Calculated properties

Ta2WSe4Te2 (P3m1), P-for-Te substitution (P_Te) (site 1 of 2), 1 out of 8 by HSE06 (remark: doubtful: the cells may differ in a second way, such as a distortion that only some of them made, so their differences needn't come from the stated change) -> electronic DOS in a window of about ±0.4 eV centered on the Fermi energy 0.368 states/eV per atom
IrRh5Al6 (C2/m), Ge substituting for Al (next to 2 Ir and 6 Rh), 1 in 18 by r2SCAN -> electronic DOS in a window of about ±0.4 eV centered on the Fermi energy 0.369 states/eV per atom
Fe2Co3Ge (P-3m1) by GAM (remark: doubtful) -> electronic DOS in a window of about ±0.4 eV centered on the Fermi energy 0.579 states/eV per atom, spin polarisation in the vicinity of the Fermi level -49.83 %
CaCu5-type SrPt5 by HSE06 -> electronic DOS in a window of about ±0.4 eV centered on the Fermi energy 0.515 states/eV per atom
TaNbMo2 (P4/mmm), W-for-Mo substitution (W_Mo), with 25% tungsten by LDA -> electronic DOS in a window of about ±0.4 eV centered on the Fermi energy 0.659 states/eV per atom
Ba6ZnIn3Ge4 (C2) by SOGGA -> electronic DOS in a window of about ±0.4 eV centered on the Fermi energy 0.581 states/eV per atom
orthorhombic LaTiO3 (Pnma), F substituting for O (5-fold site), 8.33% F by HSE06 (remark: doubtful: the cells may differ in a second way, such as a distortion that only some of them made, so their differences needn't come from the stated change) -> electronic DOS in a window of about ±0.4 eV centered on the Fermi energy 0.243 states/eV per atom
Ta3B4 (Immm) by vdW-DF2 -> electronic DOS in a window of about ±0.4 eV centered on the Fermi energy 0.276 states/eV per atom
Ca3PdGe3 (Cmcm), neutral interstitial C (C_i), cell size N_atoms = 28 by PBEsol -> electronic DOS in a window of about ±0.4 eV centered on the Fermi energy 0.368 states/eV per atom
SrMgCu2Si2 (P-3m1), neutral Cu on the Si site (Cu_Si), cell size N_atoms = 24 by HSE06 -> electronic DOS in a window of about ±0.4 eV centered on the Fermi energy 0.335 states/eV per atom
Pd3In (Pm-3m) by rev-vdW-DF2 -> electronic DOS in a window of about ±0.4 eV centered on the Fermi energy 0.768 states/eV per atom
Ag5Al3 (R3m) by WC (remark: doubtful) -> electronic DOS in a window of about ±0.4 eV centered on the Fermi energy 0.281 states/eV per atom